Task: estimate the PBEsol on rescaled r2SCAN geometries result for one argon atom introduced into the amorphous Ru50Ta50 structure (zero-point energy omitted, average of the model structures) (remark: not checked against measurements; a site's energy may be too low, if the glass itself settled; a most stable site has a host atom moved to another place, and a lower one may have been missed; a learned potential made the glass).
Answer: insertion energy at the most favourable site per atom, with respect to Ar gas 6.02 eV

Q: What does r²SCAN give for a pair made of an In substitutional on Hf and the Cu interstitial in monoclinic hafnia (charge state 0)?
A: The Bader effective charge of an individual Hf atom at a distance of 3.2 Å from the defect center is 2.65 e, the Bader effective charge of an individual O atom at a distance of 3.2 Å from the defect center is -1.35 e, the Bader effective charge of an individual Hf atom at a distance of 3.4 Å from the defect center is 2.63 e, the Bader effective charge of an individual O atom at a distance of 3.5 Å from the defect center is -1.37 e, the Bader effective charge of an individual Hf atom at a distance of 3.7 Å from the defect center is 2.61 e and the Bader effective charge of an individual O atom at a distance of 5.4 Å from the defect center is -1.35 e.

Task: estimate the HSE06 result for a pair made of a Sn substitutional on Ga and a Zn substitutional on Ga in gallium(III) nitride (GaN) (global-minimum configuration found for each charge state) (remark: not checked against measurements).
Answer: relaxation volume in charge state 0 8.0 Å^3, biaxial strain coefficient of the formation energy, (001) plane, tensile strain positive, charge state q = 0 -156 meV/%, strain derivative of the defect formation energy for uniaxial stress along [100] (tensile strain positive), charge state 0, minimum over defect orientations -54 meV/% and highest slope of formation energy vs. tensile strain among defect orientations, uniaxial stress along [100], charge 0 -53 meV/%

Q: What does transition-state theory on HSE06-D3(BJ)//r2SCAN+rVV10 give for the etch step (*GeH)(*Si)2Si(OH) + HF(g) + H2O(g) → (*GeH)(*Si)SiF(OH) + *SiH + H2O(g) (HF breaking the Si-Si back bond, with H2O as the proton's relay) on (100) surface of Si0.5Ge0.5 whose dimers each carry OH on silicon and H on germanium, on alternate sides of the row (target Si bound before the step to O at 1.66 Å, Ge at 2.47 Å and two Si neighbours at 2.35 and 2.36 Å, 2.35 Å bond severed, in-plane cell area 1.22 nm²) (remark: r2SCAN+rVV10 missed its lab check on barriers; one random arrangement of the alloy; other bonds change too)?
A: The base-10 logarithm of the first-order rate constant in s⁻¹ for reaction of the adsorbed reactant at 25 °C is -13.8, the base-10 logarithm of the first-order rate constant in s⁻¹ for reaction of the adsorbed reactant at 250 °C is -2.2 and the base-10 logarithm of the first-order rate constant in s⁻¹ for reaction of the adsorbed reactant at 600 °C is 4.1.

Q: What does HISS give for interstitial O near the monoclinic HfO2(001)/amorphous SiO2 interface (5.5 Å from interface 1 in a-SiO2, bonded to 1 O for q = +2 and to 2 Si for q = -2) (remark: one site in one model; includes a wider rearrangement of the stack; the defect moves or rebonds away from this site; its depth differs with its charge; the same calculation in HSE06 missed its lab check)?
A: The U_eff (q = +1) is -0.85 eV and the U_eff (q = 0) is 1.90 eV.

Task: estimate the binary-encounter-Bethe (BEB) theory on G0W0 levels//ωB97X-D3(BJ) result for gaseous InH2(NEt2) (name: (diethylamido)dihydridoindium) (remark: this method missed its lab check).
Answer: total electron ionization (EI) cross-section maximum 19.8 Å²

Task: estimate the PBEsol result for the band of the C-C stretch of CH bonded to two C and Hf (the higher in wavenumber of 2 such; 2 modes per cell) at the reacting site before the step O-Hf(C5H5)(NMe2)(OH)* + H2O → O-Hf(C5H5)(OH)2* + HNMe2 (earlier: HfCp(NMe2)3 binds at O-H and loses NMe2 as HNMe2, then H2O replaces the grafted group's NMe2 with OH, releasing HNMe2) on OH-terminated α-cristobalite SiO2(101) with 4.9 single Si-OH groups per nm² (slab model with a cell area of 1.6 nm²) (remark: such values missed their lab check in r2SCAN+rVV10).
Answer: intensity-weighted band center in the harmonic approximation 1374 cm-1

Q: What does r²SCAN give for a free-standing 0.71 nm thick (111) film of elemental silver (Ag) in Fm-3m, no. 225 (3 layers of atoms, upper face decorated with ordered nitrogen adatoms at an areal density of 6.9 nm⁻²) (remark: this method missed its lab check on elements' work functions; magnetic here, unlike the bulk, perhaps spuriously; the adsorbed layer is unstable against desorbing as molecules)?
A: The mean work function φ (upper and lower surfaces) is 5.27 eV.

Task: estimate the HSE06 result for Au on Si's site next to In on Si's site in diamond cubic Si in Fd-3m (charge +1, spin 1/2, about Cs symmetry, nucleus: In with 3 Si at 2.54 to 2.55 Å and 1 Au at 2.73 Å, part of the defect, 4.03 Å from the atom with the most spin) (remark: the isotropic part lacks core polarization).
Answer: smallest-magnitude principal component of the indium-115 hyperfine interaction -43.4 MHz, ¹¹⁵In A-tensor principal component (middle in magnitude) -78.5 MHz and largest-magnitude principal value of the ¹¹⁵In hyperfine tensor -83.6 MHz

Task: estimate the HSE06 result for N_O + H near the interface of amorphous HfO2 on amorphous In2O3 (2.3 Å deep in a-In2O3, measured from interface 1) (remark: one site in one model; one charge is only metastable; the glass itself may hold the carrier; the passivant doesn't stay bonded at the defect; includes a wider rearrangement of the stack; its depth differs with its charge; this method missed its lab check).
Answer: (+6/+5) charge transition level above the a-In2O3 VBM 2.44 eV and (+5/+4) charge transition level above the a-In2O3 VBM 2.38 eV

Task: estimate the rev-vdW-DF2 result for an ordered monolayer of the sulfonic acid C12H26O3S (R-SO3H → RSO3* + H*, R = dodecyl, H* on a surface anion) on bare tetragonal SrTiO3(001), SrO-ended (coverage 4.95 molecules nm⁻², 3 per surface cell) (remark: this kind of calculation missed its lab check; such tilts were far too large).
Answer: average tilt of the tails away from the perpendicular to the surface 30 °

Task: estimate the r2SCAN+rVV10 result for a surface Si atom (bonded to 4 Ni and Si, and to N of the adsorbate; 0.1 Å above the adsorbate-free surface's top heavy atom) beside intact adsorbed SiH2(NEt2)2 on bare NiSi(010), in the setting Pnma, whose b is the shortest axis (coverage 0.44 per nm²) (remark: the thin slab distorts; the surface is metastable, as it has a lower form).
Answer: distance from Si to its nearest bonded Ni neighbour 2.31 angstrom, max. Si-Ni bond distance 2.63 angstrom, Si–Si bond length 2.47 angstrom and length of the Si-N bond to the adsorbed species 1.95 angstrom